- VSnSe4 (P2/m): PBE+D3(BJ) mean atomic volume 22.4 A^3/atom
- TiPt3SSe7 (Pm), neutral S-on-Pt antisite (next to 2 S and 4 Se), 24-atom cell: PBE+D3(BJ) average outward displacement of the defect's nearest neighbors 0.062 Å, greatest distance moved by any host atom 0.086 Å
- InAlCTe (R3m): PET-MAD-S 1.6 (machine-learned potential) Voigt–Reuss–Hill shear modulus 25.11 GPa, Young's modulus (Voigt–Reuss–Hill average) 65.55 GPa, elastic stiffness constant C11 136.3 GPa, elastic stiffness constant C12 41.48 GPa, elastic stiffness constant C13 24.89 GPa, elastic stiffness constant C33 75.89 GPa
- Al2B3N5 (R3m): GGA-PBEsol cell length a 2.785 Å, lattice parameter c 34.35 Å
- galena (lead(II) sulfide) (Fm-3m), (110) surface, 6.4 Å thick: r²SCAN work function φ 4.36 eV [observed: PbS (Fm-3m): work function 4.8 eV]
- (11-20) Sn2GeSeTe2 surface (P3m1), 8.7 Å thick: GGA-PBE avg. NN distance rNN 2.801 Å, separation of the film's two opposite outermost atomic planes 6.796 Å, minimum interatomic distance 2.610 Å
- Ba2Mn2Bi2O (P63/mmc), Ga(Mn) defect, 25% Ga-doped: RPBE (remark: not the ground state) DOS within ~0.4 eV of EF 0.327 states/eV per atom, spin polarization around the Fermi energy -34.88 %, total magnetization of the cell 14.59 μB, maximum spin magnetic moment on a single atom 4.530 μB
- CoFe (R-3m), (10-10) surface, 5.0 Å film: GGA-PBE net spin moment 2.23 μB/atom
- Ag2SbPS6 (Cm): GGA-PBEsol E_form -0.09 eV atom⁻¹
- (100) TaNbN2 surface (Imm2), 7.4 Å thick: GGA-PBE computed energy band gap 0.00 eV
- (010) LiB2C4 surface (Amm2), 11.8 Å thick: GGA-PBEsol avg. NN distance rNN 1.569 Å, separation of the film's two opposite outermost atomic planes 10.26 Å, minimum interatomic distance 1.399 Å
- (100) MgCu2O3 surface (Pmmn), 8.0 Å thick: LDA CBM depth below vacuum 4.66 eV
- LiPd (P-6m2): GGA-PBEsol DOS within ~0.4 eV of EF 0.319 states/eV per atom
- B20 PtAl (P213): GGA-PBE DOS within ~0.4 eV of EF 0.177 states/eV per atom
- (100) FePtPd2Ni2 surface (C2), 6.5 Å thick: GGA-PBE (remark: doubtful: it includes the strain energy of another functional's geometry) surface energy per unit area 1.65 J m-2
- MnAuZn2 (P4/mmm): GGA-PBEsol elastic stiffness constant C12 78.09 GPa, elastic stiffness constant C13 123.0 GPa, elastic stiffness constant C33 143.8 GPa, elastic stiffness constant C44 67.04 GPa, maximum spin magnetic moment on a single atom 2.642 μB, Poisson's ratio (Voigt–Reuss–Hill average) 0.349